| Compound | Symmetry | Case | Theory | Remark | Result |
|---|---|---|---|---|---|
| α-Al2O3 | R-3c | C on O's site next to Cl on O's site, charge 0, spin 1/2, about C1 symmetry, nucleus: O with 4 Al at 1.86 to 1.96 Å, 2.69 Å from the atom with the most spin | HSE | - | isotropic ¹⁷O hyperfine coupling a -32.2 MHz; axial ¹⁷O hyperfine coupling b (A∥ = a + 2b) -5.67 MHz; quadrupole coupling eQVzz/h of ¹⁷O 2.26 MHz; field-gradient asymmetry η 0.34; net spin on the atom (in its Voronoi cell) 0.040 electrons; net s spin on the atom (in its PAW sphere) 0.004 electrons |
| hexagonal lanthanum sesquioxide | P3̄m1, #164 | La-site Cr (Cr(La)), charge -1, spin 2, about C1 symmetry, nucleus: O with 1 Cr at 2.11 Å and 5 La at 2.67 to 2.97 Å, 2.11 Å from the atom with the most spin | r2SCAN on HSE06 geometries | in a test radical the isotropic part was over 25% off the all-electron value | isotropic ¹⁷O hyperfine coupling a -0.60 MHz; axial ¹⁷O hyperfine coupling b (A∥ = a + 2b) 1.47 MHz |
| monoclinic zirconium(IV) oxide | - | Zr-site Rh (Rh(Zr)), charge -2, spin 1/2, about C1 symmetry, nucleus: O with 3 Zr at 2.04 to 2.20 Å, 4.63 Å from the atom with the most spin | r2SCAN on HSE06 geometries | this charge is never the stable one; in a test radical the isotropic part was over 25% off the all-electron value | isotropic ¹⁷O hyperfine coupling a -1.89 MHz; axial ¹⁷O hyperfine coupling b (A∥ = a + 2b) -0.78 MHz |
| ferroelectric orthorhombic hafnium(IV) oxide | - | Si–Ti defect pair (Si(Hf)–Ti(Hf)), charge -3, spin 3/2, about C1 symmetry, nucleus: O with 3 Hf at 2.07 to 2.18 Å, 4.56 Å from the atom with the most spin | r2SCAN on HSE06 geometries | a state with opposed spins is lower; the ground state is unsure; the electron may be partly the host's own; in a test radical the isotropic part was over 25% off the all-electron value | isotropic ¹⁷O hyperfine coupling a -8.47 MHz; axial ¹⁷O hyperfine coupling b (A∥ = a + 2b) -1.06 MHz |
| rutile (titanium(IV) oxide) | - | Ti-site Tc (Tc(Ti)), charge -2, spin 3/2, about Cs symmetry, nucleus: O with 3 Ti at 1.87 to 2.03 Å, 4.58 Å from the atom with the most spin | r2SCAN on HSE06 geometries | this charge is never the stable one; in a test radical the isotropic part was over 25% off the all-electron value | isotropic ¹⁷O hyperfine coupling a 1.41 MHz; axial ¹⁷O hyperfine coupling b (A∥ = a + 2b) -0.77 MHz |
| zircon-type hafnium(IV) silicate | - | Al–Y defect pair (Al(Si)–Y(Hf)), charge -1, spin 1/2, about Cs symmetry, nucleus: O with 1 Si at 1.63 Å and 2 Hf at 2.11 to 2.29 Å, 2.73 Å from the atom with the most spin, mean of 2 alike | DD-PBE0 on HSE06 geometries | - | isotropic ¹⁷O hyperfine coupling a -6.80 MHz; axial ¹⁷O hyperfine coupling b (A∥ = a + 2b) -5.92 MHz; quadrupole coupling eQVzz/h of ¹⁷O 2.99 MHz; net spin on the atom (in its Voronoi cell) 0.031 electrons |
| wurtzite zinc monoxide | - | Ag–vacancy defect pair (Ag(Zn)–Vac(Zn)), charge -2, spin 1/2, about Cs symmetry, nucleus: O with 3 Zn at 1.89 Å, 3.33 Å from the atom with the most spin, mean of 2 alike | r2SCAN on HSE06 geometries | in a test radical the isotropic part was over 25% off the all-electron value | isotropic ¹⁷O hyperfine coupling a -5.74 MHz; axial ¹⁷O hyperfine coupling b (A∥ = a + 2b) -1.90 MHz |
| hafnium zirconate | Pc, #7 | Al–Al defect pair (Al(Hf)–Al(Zr)), polar orthorhombic phase, Hf and Zr in alternate (001) planes, charge -1, spin 1/2, about C1 symmetry, nucleus: O with 1 Al at 1.99 Å, 1 Zr at 2.40 Å and 1 Hf at 2.42 Å, with the most spin | DD-PBE0 on HSE06 geometries | this charge is never the stable one | isotropic ¹⁷O hyperfine coupling a -45.6 MHz; axial ¹⁷O hyperfine coupling b (A∥ = a + 2b) -122 MHz; quadrupole coupling eQVzz/h of ¹⁷O -13.2 MHz; net spin on the atom (in its Voronoi cell) 0.811 electrons |